Simulation summary

Compound, Case, Functional, Remark, Result
the gas-phase reaction ZrCp(OEt)3 → ZrCp(OEt)2 + OEt, -, a collision-limit estimate on ωB97M(2)//PBE0-D3(BJ), not checked against measurements, log10 of an upper bound on the high-pressure rate constant in s⁻¹ (200 °C) -29.1; log10 of an upper bound on the high-pressure rate constant in s⁻¹ (300 °C) -20.4; log10 of an upper bound on the high-pressure rate constant in s⁻¹ (400 °C) -14.3
the gas-phase reaction SiF3(OH) → SiF2(OH) + F, -, a collision-limit estimate on CCSD(T)//PBE0-D3(BJ), not checked against measurements, log10 of an upper bound on the high-pressure rate constant in s⁻¹ (200 °C) -58.0; log10 of an upper bound on the high-pressure rate constant in s⁻¹ (300 °C) -44.8; log10 of an upper bound on the high-pressure rate constant in s⁻¹ (400 °C) -35.5
gas-phase reaction Si(NMe2)3(NiPr2) → Si(NMe2)3 + NiPr2, -, a collision-limit estimate on PBE0-D3(BJ), not checked against measurements, log10 of an upper bound on the high-pressure rate constant in s⁻¹ (200 °C) -18.3; log10 of an upper bound on the high-pressure rate constant in s⁻¹ (300 °C) -11.3; log10 of an upper bound on the high-pressure rate constant in s⁻¹ (400 °C) -6.4
the gas-phase reaction TeI → Te + I, -, a collision-limit estimate on ωB97M-V//PBE0-D3(BJ), not checked against measurements; spin-orbit coupling is treated only roughly, log10 of an upper bound on the high-pressure rate constant in s⁻¹ (200 °C) -3.8; log10 of an upper bound on the high-pressure rate constant in s⁻¹ (300 °C) -0.6; log10 of an upper bound on the high-pressure rate constant in s⁻¹ (400 °C) 1.6
the gas-phase reaction TaBr2 → TaBr + Br, -, a collision-limit estimate on CCSD(T)//PBE0-D3(BJ), not checked against measurements; a ground state's spin is unsure; spin-orbit coupling is treated only roughly, log10 of an upper bound on the high-pressure rate constant in s⁻¹ (200 °C) -34.0; log10 of an upper bound on the high-pressure rate constant in s⁻¹ (300 °C) -25.2; log10 of an upper bound on the high-pressure rate constant in s⁻¹ (400 °C) -19.0
gas-phase reaction CH3F → CH2F + H, -, a collision-limit estimate on r²SCAN-D4//PBE0-D3(BJ), not checked against measurements, log10 of an upper bound on the high-pressure rate constant in s⁻¹ (200 °C) -27.1; log10 of an upper bound on the high-pressure rate constant in s⁻¹ (300 °C) -19.3; log10 of an upper bound on the high-pressure rate constant in s⁻¹ (400 °C) -13.8
the gas-phase reaction InF2Cl → InFCl + F, -, a collision-limit estimate on ωB97M-V//PBE0-D3(BJ), not checked against measurements, log10 of an upper bound on the high-pressure rate constant in s⁻¹ (200 °C) -30.6; log10 of an upper bound on the high-pressure rate constant in s⁻¹ (300 °C) -22.2; log10 of an upper bound on the high-pressure rate constant in s⁻¹ (400 °C) -16.4
gas-phase reaction Mo(SiMe3)F5 → MoF5 + SiMe3, -, a collision-limit estimate on ωB97M(2)//PBE0-D3(BJ), not checked against measurements, log10 of an upper bound on the high-pressure rate constant in s⁻¹ (200 °C) 3.0; log10 of an upper bound on the high-pressure rate constant in s⁻¹ (300 °C) 5.9; log10 of an upper bound on the high-pressure rate constant in s⁻¹ (400 °C) 7.9
gas-phase reaction GaCl2(NHiPr) → GaCl2 + NHiPr, -, a collision-limit estimate on PBE0-D3(BJ), not checked against measurements, log10 of an upper bound on the high-pressure rate constant in s⁻¹ (200 °C) -15.9; log10 of an upper bound on the high-pressure rate constant in s⁻¹ (300 °C) -9.6; log10 of an upper bound on the high-pressure rate constant in s⁻¹ (400 °C) -5.2
gas-phase reaction YHCl2 → YCl2 + H, -, a collision-limit estimate on ωB97M-V//PBE0-D3(BJ), not checked against measurements, log10 of an upper bound on the high-pressure rate constant in s⁻¹ (200 °C) -17.4; log10 of an upper bound on the high-pressure rate constant in s⁻¹ (300 °C) -11.6; log10 of an upper bound on the high-pressure rate constant in s⁻¹ (400 °C) -7.5
gas-phase reaction MoCl5(AsH3) → MoCl5 + AsH3, -, a collision-limit estimate on CCSD(T)//PBE0-D3(BJ), not checked against measurements, log10 of an upper bound on the high-pressure rate constant in s⁻¹ (200 °C) 11.3; log10 of an upper bound on the high-pressure rate constant in s⁻¹ (300 °C) 12.2; log10 of an upper bound on the high-pressure rate constant in s⁻¹ (400 °C) 12.8
gas-phase reaction Zr(NiPr2)(OMe)3 → Zr(OMe)3 + NiPr2, -, a collision-limit estimate on ωB97M(2)//PBE0-D3(BJ), not checked against measurements, log10 of an upper bound on the high-pressure rate constant in s⁻¹ (200 °C) -19.3; log10 of an upper bound on the high-pressure rate constant in s⁻¹ (300 °C) -12.3; log10 of an upper bound on the high-pressure rate constant in s⁻¹ (400 °C) -7.5
gas-phase reaction ZnH2 → ZnH + H, -, a collision-limit estimate on CCSD(T)//PBE0-D3(BJ), not checked against measurements, log10 of an upper bound on the high-pressure rate constant in s⁻¹ (200 °C) -20.7; log10 of an upper bound on the high-pressure rate constant in s⁻¹ (300 °C) -14.2; log10 of an upper bound on the high-pressure rate constant in s⁻¹ (400 °C) -9.6
the gas-phase reaction Ru(PhEt)(chd) → Ru(PhEt) + chd, "PhEt: ethylbenzene, chd: 1,3-cyclohexadiene", a collision-limit estimate on PBE0-D3(BJ), not checked against measurements, log10 of an upper bound on the high-pressure rate constant in s⁻¹ (200 °C) -17.5; log10 of an upper bound on the high-pressure rate constant in s⁻¹ (300 °C) -10.8; log10 of an upper bound on the high-pressure rate constant in s⁻¹ (400 °C) -6.1
the gas-phase reaction [ZnHMe]2 → 2 ZnHMe, -, a collision-limit estimate on ωB97M-V//PBE0-D3(BJ), not checked against measurements; at the collision or kT/h limit, log10 of an upper bound on the high-pressure rate constant in s⁻¹ (300 °C) 13.1
gas-phase reaction Ru(acac)2(cod) → Ru(acac)(cod) + acac, "acac: acetylacetonato, cod: 1,5-cyclooctadiene", a collision-limit estimate on PBE0-D3(BJ), not checked against measurements, log10 of an upper bound on the high-pressure rate constant in s⁻¹ (200 °C) -7.3; log10 of an upper bound on the high-pressure rate constant in s⁻¹ (300 °C) -2.1; log10 of an upper bound on the high-pressure rate constant in s⁻¹ (400 °C) 1.5
gas-phase reaction AsH2(tBu) → AsH(tBu) + H, -, a collision-limit estimate on r²SCAN-D4//PBE0-D3(BJ), not checked against measurements, log10 of an upper bound on the high-pressure rate constant in s⁻¹ (200 °C) -16.4; log10 of an upper bound on the high-pressure rate constant in s⁻¹ (300 °C) -10.6; log10 of an upper bound on the high-pressure rate constant in s⁻¹ (400 °C) -6.5
the gas-phase reaction GeCl3(hfac) → GeCl3 + hfac, hfac: hexafluoroacetylacetonato, a collision-limit estimate on ωB97M-V//PBE0-D3(BJ), not checked against measurements, log10 of an upper bound on the high-pressure rate constant in s⁻¹ (200 °C) -11.0; log10 of an upper bound on the high-pressure rate constant in s⁻¹ (300 °C) -5.4; log10 of an upper bound on the high-pressure rate constant in s⁻¹ (400 °C) -1.5
gas-phase reaction Ni(CO)3(SMe2) → Ni(CO)2(SMe2) + CO, -, a collision-limit estimate on PBE0-D3(BJ), not checked against measurements, log10 of an upper bound on the high-pressure rate constant in s⁻¹ (200 °C) 5.7; log10 of an upper bound on the high-pressure rate constant in s⁻¹ (300 °C) 7.8; log10 of an upper bound on the high-pressure rate constant in s⁻¹ (400 °C) 9.3
the gas-phase reaction CH2F2 → CHF2 + H, -, a collision-limit estimate on ωB97M(2)//PBE0-D3(BJ), not checked against measurements, log10 of an upper bound on the high-pressure rate constant in s⁻¹ (200 °C) -29.6; log10 of an upper bound on the high-pressure rate constant in s⁻¹ (300 °C) -21.4; log10 of an upper bound on the high-pressure rate constant in s⁻¹ (400 °C) -15.7
gas-phase reaction Si(nBu)F3 → SiF3 + nBu, -, a collision-limit estimate on PBE0-D3(BJ), not checked against measurements, log10 of an upper bound on the high-pressure rate constant in s⁻¹ (200 °C) -23.5; log10 of an upper bound on the high-pressure rate constant in s⁻¹ (300 °C) -15.9; log10 of an upper bound on the high-pressure rate constant in s⁻¹ (400 °C) -10.5
the gas-phase reaction HfCl3I → HfCl3 + I, -, a collision-limit estimate on CCSD(T)//PBE0-D3(BJ), not checked against measurements, log10 of an upper bound on the high-pressure rate constant in s⁻¹ (200 °C) -22.7; log10 of an upper bound on the high-pressure rate constant in s⁻¹ (300 °C) -15.8; log10 of an upper bound on the high-pressure rate constant in s⁻¹ (400 °C) -11.1
gas-phase reaction ZnMe(OtBu) → Zn(OtBu) + Me, -, a collision-limit estimate on ωB97M(2)//PBE0-D3(BJ), not checked against measurements, log10 of an upper bound on the high-pressure rate constant in s⁻¹ (200 °C) -17.7; log10 of an upper bound on the high-pressure rate constant in s⁻¹ (300 °C) -11.5; log10 of an upper bound on the high-pressure rate constant in s⁻¹ (400 °C) -7.2
gas-phase reaction SnF(OH)3 → SnF(OH)2 + OH, -, a collision-limit estimate on PBE0-D3(BJ), not checked against measurements, log10 of an upper bound on the high-pressure rate constant in s⁻¹ (200 °C) -20.9; log10 of an upper bound on the high-pressure rate constant in s⁻¹ (300 °C) -14.2; log10 of an upper bound on the high-pressure rate constant in s⁻¹ (400 °C) -9.5
gas-phase reaction Ir(MeCp)(cod) → Ir(cod) + MeCp, "cod: 1,5-cyclooctadiene", a collision-limit estimate on ωB97M(2)//PBE0-D3(BJ), not checked against measurements; far from the other functionals, log10 of an upper bound on the high-pressure rate constant in s⁻¹ (200 °C) -35.4; log10 of an upper bound on the high-pressure rate constant in s⁻¹ (300 °C) -25.5; log10 of an upper bound on the high-pressure rate constant in s⁻¹ (400 °C) -18.6
gas-phase reaction ZnCl(NHEt) → ZnCl + NHEt, -, a collision-limit estimate on ωB97M(2)//PBE0-D3(BJ), not checked against measurements, log10 of an upper bound on the high-pressure rate constant in s⁻¹ (200 °C) -17.1; log10 of an upper bound on the high-pressure rate constant in s⁻¹ (300 °C) -10.9; log10 of an upper bound on the high-pressure rate constant in s⁻¹ (400 °C) -6.6
gas-phase reaction ZnH(OH) → ZnH + OH, -, a collision-limit estimate on ωB97M-V//PBE0-D3(BJ), not checked against measurements, log10 of an upper bound on the high-pressure rate constant in s⁻¹ (200 °C) -30.0; log10 of an upper bound on the high-pressure rate constant in s⁻¹ (300 °C) -21.8; log10 of an upper bound on the high-pressure rate constant in s⁻¹ (400 °C) -16.0
gas-phase reaction Zr(NMe2)3(OtBu) → Zr(NMe2)2(OtBu) + NMe2, -, a collision-limit estimate on CCSD(T)//PBE0-D3(BJ), not checked against measurements, log10 of an upper bound on the high-pressure rate constant in s⁻¹ (200 °C) -20.7; log10 of an upper bound on the high-pressure rate constant in s⁻¹ (300 °C) -13.6; log10 of an upper bound on the high-pressure rate constant in s⁻¹ (400 °C) -8.6
the gas-phase reaction ZnH(OMe) → ZnH + OMe, -, a collision-limit estimate on r²SCAN-D4//PBE0-D3(BJ), not checked against measurements, log10 of an upper bound on the high-pressure rate constant in s⁻¹ (200 °C) -20.3; log10 of an upper bound on the high-pressure rate constant in s⁻¹ (300 °C) -13.7; log10 of an upper bound on the high-pressure rate constant in s⁻¹ (400 °C) -9.1
gas-phase reaction WCl5(py) → WCl5 + pyridine, py: pyridine, a collision-limit estimate on PBE0-D3(BJ), not checked against measurements; spin-orbit coupling is treated only roughly, log10 of an upper bound on the high-pressure rate constant in s⁻¹ (200 °C) 5.4; log10 of an upper bound on the high-pressure rate constant in s⁻¹ (300 °C) 7.7; log10 of an upper bound on the high-pressure rate constant in s⁻¹ (400 °C) 9.3
the gas-phase reaction AgBr → Ag + Br, -, a collision-limit estimate on ωB97M-V//PBE0-D3(BJ), not checked against measurements, log10 of an upper bound on the high-pressure rate constant in s⁻¹ (200 °C) -16.3; log10 of an upper bound on the high-pressure rate constant in s⁻¹ (300 °C) -11.0; log10 of an upper bound on the high-pressure rate constant in s⁻¹ (400 °C) -7.2
gas-phase reaction InCl3 → InCl2 + Cl, -, a collision-limit estimate on ωB97M-V//PBE0-D3(BJ), not checked against measurements, log10 of an upper bound on the high-pressure rate constant in s⁻¹ (200 °C) -22.7; log10 of an upper bound on the high-pressure rate constant in s⁻¹ (300 °C) -15.7; log10 of an upper bound on the high-pressure rate constant in s⁻¹ (400 °C) -10.8